According to CCSD(T)//ωB97X-D3(BJ), the gas-phase ion-pair formation e⁻ + Se(NMe2)(OH) → Se(OH)⁻ + NMe2⁺ (rearranged) + e⁻ (remark: not checked against measurements) has a thermochemical onset at 0 K of 6.28 eV.
At the ωB97M-V//ωB97X-D3(BJ) level, the gas-phase ion-pair formation e⁻ + CoCp(py) → CoCp⁻ + pyridine⁺ + e⁻ (py: pyridine) (remark: not checked against measurements; a structure keeps a stray imaginary mode) shows a thermochemical onset at 0 K of 9.84 eV.
At the B2GP-PLYP-D3(BJ)//ωB97X-D3(BJ) level, the gas-phase dissociative ionization e⁻ + AlMe(SMe) → AlMe + SMe⁺ (rearranged) + 2 e⁻ (remark: not checked against measurements) shows a thermochemical onset at 0 K of 10.26 eV.
According to ωB97M-V//ωB97X-D3(BJ), the gas-phase dissociative ionization e⁻ + BMe2Ph → BMe2⁺ + Ph + 2 e⁻ (remark: not checked against measurements) has a thermochemical onset at 0 K of 10.91 eV.